GGA-PBEsol predicts that CuInAsCl (I212121) (-1% biaxial strain in the (100) plane) has a lattice constant a of 5.916 Å, a lattice constant b of 6.036 Å, a lattice constant c of 10.71 Å, a density of 5.013 g/cm³, a mean distance to the nearest neighbour of 2.406 Å and a shortest distance from Cu to its first shell of neighbours of 2.322 Å.

PET-OMat-S (machine-learned potential) gives Na2IBr (P4/mmm) a volume of 31 Å³ per atom.

GGA-PBE gives hexagonal WC (P-6m2, no. 187) (-1% biaxial strain in the (0001) plane) a lowest optical phonon at the zone centre (negative if imaginary) of 575.5 cm⁻¹.

GGA-PBEsol gives HfVN2 (P4/mmm) (spins alternating (001) planes) a density of states within about 0.4 eV of the Fermi level of 0.686 states/eV per atom, a largest spin moment on one atom of 0.920 μB and an energy relative to the ferromagnetic start of -8.31 meV per V atom.

vdW-DF-cx predicts that intermetallic Li3In2 (P-3m1, no. 164) has a calculated band gap of 0.0 eV.

rev-vdW-DF2 predicts that cubic TiSrO3 (Pm-3m, no. 221) (+1.5% uniaxial strain along [111]) has an energy relative to the unstrained cell of 2.383 meV/atom and a uniaxial stress, positive in tension of 4.184 GPa.

SevenNet-0 (machine-learned potential) gives GaInPSb (Pmm2, no. 25) (-1.2% biaxial strain in the (100) plane) an energy relative to the unstrained cell of 1.870 meV/atom and a mean in-plane stress, positive in tension of -0.902 GPa.

r²SCAN predicts that ordered NbAs0.5P0.5 (Pc, no. 7) (-0.5% uniaxial strain along [100]) has an energy relative to the unstrained cell of 0.499 meV/atom and a uniaxial stress, positive in tension of -1.792 GPa.

mBJ predicts that H2ZrTeO6 (R-3) has a mean electron mass of 1.04 electron masses.

HSE06@PBE gives RbLaS2 (rubidium lanthanum sulfide) (R-3m, no. 166) (+1.6% uniaxial strain along [0001]) a calculated smallest direct gap of 3.799 eV.

GGA-PBE predicts that B19 MoIr (Pmma) has a density of states within about 0.2 eV of the Fermi level of 0.670 states/eV per atom and a mean Fermi velocity of 5.496 10⁵ m/s.

PBE+D3(BJ) predicts that TaZrS4 (tantalum zirconium sulfide) (P-6m2, no. 187) has a density of 5.518 g/cm³, a mean distance to the nearest neighbour of 2.517 Å, a lattice constant a of 3.411 Å, a lattice constant c of 11.96 Å and a mean distance from the Zr site to its 6 nearest neighbours of 2.539 Å.

r²SCAN gives a sheet of ordered AlTe0.5Se0.5 (remark: doubtful) an ionization potential of 5.6 eV.

DFT-LDA gives HFeSe2 (Pnnm) (+1.5% biaxial strain in the (100) plane) a lattice constant a of 5.100 Å, a lattice constant b of 5.828 Å, a lattice constant c of 3.633 Å, a density of 6.607 g/cm³, a mean distance to the nearest neighbour of 1.866 Å and a shortest distance from Se to its first shell of neighbours of 1.700 Å.

r²SCAN gives a sheet of Al4TeSe2S a hole mass (harmonic mean over directions) of 0.260 m_e.

GGA-PBE gives In3Ga4AlSb8 (indium gallium aluminum antimonide) (Pm, no. 6) a volume of 32 Å³ per atom.